Simulation summary

compound  system  theory  remark  square root of the second central moment of the full EPR spectrum due to In, Ga and H hyperfine interactions [mT]  standard deviation of the full EPR spectrum due to In, Ga and H hyperfine splittings excluding the largest-contributing nucleus [mT]  spin delocalization (participation ratio, fraction of the ~170-atom cell)
low-density amorphous InGaZnO4 (5.53 g/cm³)  O vacancy (charge +1; the missing O was bonded to 1 Ga and 2 Zn; nearest metals Ga at 1.8 Å, Zn at 1.9 Å, Zn at 2.2 Å, Zn at 3.2 Å and Zn at 3.5 Å)  DFT (r2SCAN)  not checked against measurements; a learned potential made the glass; this form is never the stable one in HSE06  95.9  68.6  0.048